r²SCAN run on InNb6S8 [P-3] finished: reflectivity for light of wavelength 450 nm = 41 %, reflectivity for light of wavelength 550 nm = 46 %, reflectivity for light of wavelength 633 nm = 43 %, reflectivity for light of wavelength 650 nm = 44 %
r²SCAN run on CaAg4Al6 [P-6m2] finished: reflectivity for light of wavelength 450 nm = 65 %, reflectivity for light of wavelength 550 nm = 64 %, reflectivity for light of wavelength 633 nm = 69 %, reflectivity for light of wavelength 650 nm = 69 %
r2SCAN+rVV10 run on Ba2LaSe3 [P-3m1] finished: reflectivity for light of wavelength 450 nm = 15 %, reflectivity for light of wavelength 550 nm = 7 %, reflectivity for light of wavelength 633 nm = 8 %, reflectivity for light of wavelength 650 nm = 9 %
r²SCAN run on Sc2CrB6 [Pbam] finished: reflectivity for light of wavelength 450 nm = 46 %, reflectivity for light of wavelength 550 nm = 45 %, reflectivity for light of wavelength 633 nm = 46 %, reflectivity for light of wavelength 650 nm = 46 %
r²SCAN run on La3Mg3IrPt2 [P-62m] finished: reflectivity for light of wavelength 450 nm = 41 %, reflectivity for light of wavelength 550 nm = 48 %, reflectivity for light of wavelength 633 nm = 61 %, reflectivity for light of wavelength 650 nm = 61 %
r²SCAN run on BaMgAu4In2 [R-3m] finished: reflectivity for light of wavelength 450 nm = 71 %, reflectivity for light of wavelength 550 nm = 66 %, reflectivity for light of wavelength 633 nm = 65 %, reflectivity for light of wavelength 650 nm = 66 %
r²SCAN run on YAu2In2 [Pmmn] finished: reflectivity for light of wavelength 450 nm = 55 %, reflectivity for light of wavelength 550 nm = 66 %, reflectivity for light of wavelength 633 nm = 65 %, reflectivity for light of wavelength 650 nm = 65 %
r²SCAN run on TaNbV2Ni2 [Amm2] finished: reflectivity for light of wavelength 450 nm = 60 %, reflectivity for light of wavelength 550 nm = 59 %, reflectivity for light of wavelength 633 nm = 61 %, reflectivity for light of wavelength 650 nm = 62 %